{"compound": "a CuInP2S6-type monolayer of AgSbP2Se6", "system": "in a form with no polar shift, on its own relaxed lattice", "method": "r2SCAN+rVV10", "remark": "not checked against measurements; it has no polar well", "energy relative to the polar phase [meV per 10-atom cell]": 0.0}